- corundum (aluminum(III) oxide), Hf at the Al position, charge 0, spin 1/2, about C3 symmetry, nucleus: Al with 6 O at 1.86 to 2.00 Å, 2.78 Å from the atom with the most spin: PBEsol on HSE06 geometries (remark: the isotropic part lacks core polarization) isotropic hyperfine parameter a for ²⁷Al 2.25 MHz, b(²⁷Al) = (A∥ − A_iso)/2 1.27 MHz